Calculated properties

1. AlW2 (P-3m1), (11-20) surface plane, 13.3 Å thick layer: r2SCAN+SOC electronic DOS in a window of about ±0.2 eV centered on the Fermi energy 0.586 states/eV per atom
2. Al3Mo2V2 (R-3m), (0001) surface plane, 6.1 Å thick layer: SCAN+rVV10 electronic DOS in a window of about ±0.2 eV centered on the Fermi energy 0.851 states/eV per atom
3. Ag3Al3Cu2 (P3m1), (11-20) surface plane, 7.1 Å thick layer: r2SCAN meta-GGA electronic DOS in a window of about ±0.2 eV centered on the Fermi energy 0.298 states/eV per atom
4. Al8Mo3 (C2/m), (1 0 0) surface plane, 9.0 Å thick layer: HSEsol electronic DOS in a window of about ±0.2 eV centered on the Fermi energy 0.349 states/eV per atom
5. Ni2PdSc3 (P4/mmm): r2SCAN meta-GGA electronic DOS in a window of about ±0.2 eV centered on the Fermi energy 0.582 states/eV per atom
6. NbNi2Rh (Pmmn), (0 0 1) surface plane, 4.6 Å thick layer: HSE06 hybrid DFT electronic DOS in a window of about ±0.2 eV centered on the Fermi energy 0.477 states/eV per atom
7. B2 AgLa, (1 1 0) surface plane, 10.6 Å thick layer: GGA-PBEsol electronic DOS in a window of about ±0.2 eV centered on the Fermi energy 1.120 states/eV per atom
8. Rh3Pt (P4/mmm), (110) surface, 7.6 Å film: GGA-PBEsol electronic DOS in a window of about ±0.2 eV centered on the Fermi energy 1.710 states/eV per atom